The (11-20) surface of Mo2Ru3Ni in P-6m2 (5.4 Å film) was studied in GGA-PBEsol, where its average nearest-neighbor distance ⟨dNN⟩ equals 2.489 Å, its film thickness t from the outermost nuclear positions equals 3.985 Å and its minimum interatomic distance equals 2.332 Å.

the (010) Ga₂TiF₈ surface in C2/m (film thickness 6.9 Å) was studied in HISS+SOC, where its calculated energy gap equals 5.1 eV.

An As_Si center in Cu₃SrSi₂ in P6₃/mmc (1 of 12 replaced) was studied in vdW-DF3-opt1, where its D(E) averaged from about 0.4 eV below to about 0.4 eV above EF equals 0.376 states/eV per atom.

Bi substituting for Si (next to 6 Pt and 3 Zr) in Zr3Pt4Si4 in C2/m (1 in 12) was studied in r2SCAN+SOC (remark: doubtful: it includes the strain energy of another functional's geometry), where its substitution energy E_sub equals 3.2 eV.

AgPtY in P2₁/m was studied in r²SCAN, where its D(E) averaged from about 0.4 eV below to about 0.4 eV above EF equals 0.437 states/eV per atom.

Within vdW-DF2, Nb substituting for W (next to 6 Te) in W2STe3 in P-3m1 (25% Nb) (remark: doubtful: the moment doesn't fit the electron count, so bands are partly filled on this k-mesh) is found to have a cell spin magnetic moment of 0.732 Bohr magnetons and a highest spin magnetic moment among all atomic sites of 0.460 Bohr magnetons.

the (010) Bi₃AsS₃ surface in P2₁/m (film thickness 6.2 Å) was studied in HISS (remark: doubtful: it includes the strain energy of another functional's geometry), where its γ_surf equals 0.6 J/m^2.

Within GGA-PBEsol, the (110) SnGe₂ surface in Imma (8.0-Å-thick slab passivated with hydrogen) is found to have an excess energy per unit surface area vs. the bulk and free H₂ molecules of 0.381 J/m^2.

InAg in Pmma was studied in HSE03, where its V/N equals 21 Å³/atom.

PbRaTeO₆ in P312 was studied in r²SCAN, where its E_f equals -1.6 eV/atom.

Within r²SCAN, a Zn_Ga center in PtGa₂In₆O₈ in Fm3̄m (1 of 4 replaced) is found to have a lattice constant a of 10.04 Å, an average distance from the dopant site to its 4 nearest neighbors of 2.012 Å and a relative change in mean atomic volume of 0.334 %.

Within HISS, a Vac_Au⁰ center (site 1 of 2) in BiIn₁₀Au₄ in P1̄ (simulation box of 30 atoms) is found to have a D(E) averaged from about 0.4 eV below to about 0.4 eV above EF of 0.331 states/eV per atom.

A Vac_F⁰ center (next to 1 Al) in AlCoAg₂F₇ in Imma (simulation box of 44 atoms) was studied in HSE, where its calculated max. energy gap near EF equals 1.343 eV, its calculated energy gap between occupied and unoccupied states equals 0.829 eV, its cell spin magnetic moment equals 13 Bohr magnetons and its highest spin magnetic moment among all atomic sites equals 2.728 Bohr magnetons.

Within HSE, a Si_Ga center in Ga₂PdRhLa in I4̄m2 (1 of 10 replaced) is found to have a substitution energy E_sub of -0.4 eV.

Within GGA-PBEsol, NaRaIrH6 in F-43m is found to have a Poisson's ratio (Voigt–Reuss–Hill average) of 0.365, an isotropic aggregate VP of 2.831 km s⁻¹, a transverse sound velocity vt of the polycrystalline aggregate of 1.303 km s⁻¹ and an elastic-constant Debye temperature TD of 182.9 K.

TiS₂I₂ in P1̄ was studied in PET-OMat-S+D3(BJ) (machine-learned potential), where its V/N equals 27 Å³/atom.